Calculated properties

reaction Ti(CH3)Cp2* → Ti(CH3)(Cp)* + (Cp)* on Si/Ti-terminated C54-TiSi2(131) (axes a < b < c) by RPBE//rev-vdW-DF2 (remark: this method puts whole depositions too far uphill; an adsorbate's ring lies on the surface, and has nearly left its metal) -> reaction energy for separately adsorbed reactants and products -1.60 eV
CH3CHC* → CH2CHC* + H*, Al/Cu-terminated θ-CuAl2(101) by RPBE//rev-vdW-DF2 (remark: not checked against measurements) -> reaction energy for separately adsorbed reactants and products 0.45 eV
alpha-Al2O3 (R-3c), La on Al's site next to a vacancy of O, charge +1, spin 1/2, about C1 symmetry, nucleus: O with 4 Al at 1.92 to 2.00 Å, 4.25 Å from the atom with the most spin by hybrid DFT (HSE06) -> ¹⁷O HFC principal value A_ii (lowest in magnitude) -14.9 MHz, ¹⁷O HFC principal value A_ii (second largest in magnitude) -15.0 MHz, principal component of A(¹⁷O) with the largest absolute value -23.5 MHz, core-polarization contribution to the ¹⁷O isotropic hyperfine coupling constant 1.77 MHz
rhodium silicide (Pnma, no. 62), diffusion of interstitial carbon by RPBE on rescaled r2SCAN geometries (remark: not checked against measurements) -> classical migration barrier in the [100] direction (no zero-point correction) 1.12 eV, diffusion barrier along [100] with r2SCAN zero-point correction 1.08 eV
Ga-Zn-O in the amorphous phase (Ga:Zn at. ratio 1:5), Zn atom (bonded to 4 O; 3.00 Å from the defect) at an O vacancy holding two H (charge 0; as two H on metals; the missing O was bonded to 4 Zn; nearest metals Zn at 2.0 Å, Zn at 2.1 Å, Zn at 2.4 Å, Zn at 2.8 Å and Zn at 2.9 Å) by DFT (r2SCAN) (remark: such values missed their lab check; a learned potential made the glass; includes a lasting rearrangement of the glass; the sign means little, as η is near 1) -> ⁶⁷Zn quadrupolar coupling constant C_Q 12.3 MHz, EFG tensor asymmetry 0.99
ZrSiO4 (I41/amd), interstitial H, charge +1, C1 symmetry, local vibrational mode: the 3rd highest of 4, a bend or wag of H across its bond to O, in a phonon gap by DFT (r2SCAN) (remark: its lab check passed, but had no case like this) -> ν_harm 813 cm-1, harmonic frequency ω with an O atom 1.00 Å away from the defect's H labeled as ¹⁸O instead of ¹⁶O 809 cm-1
isolated silver adatom on the (110) surface of copper subjected to 1.5% tensile biaxial strain by transition-state theory on PBEsol with r2SCAN+rVV10's prefactor (remark: not checked against measurements) -> rate constant k_hop(25 °C) per path, easiest direction 2.3e+07 s⁻¹, rate constant k_hop(100 °C) per path, easiest direction 2.1e+08 s⁻¹, rate constant k_hop(250 °C) per path, easiest direction 2.8e+09 s⁻¹, rate constant k_hop(400 °C) per path, easiest direction 1.1e+10 s⁻¹
the gas-phase insertion MoO2Br2 + SiHCl → MoO2(SiHBrCl)Br by transition-state theory with Eckart tunneling on ωB97M-V//ωB97X-D3(BJ) (remark: this method missed its lab check on rates; in ωB97M-V at 300 °C it's limited by collisions, so only an upper bound; overstated, as the saddle lies below the reactants; may be far slower at low pressure) -> high-pressure-limit log₁₀(reaction efficiency per collision) at 100 °C 0.0, high-pressure-limit log₁₀(reaction efficiency per collision) at 200 °C 0.0, high-pressure-limit log₁₀(reaction efficiency per collision) at 300 °C 0.0, high-pressure-limit log₁₀(reaction efficiency per collision) at 400 °C 0.0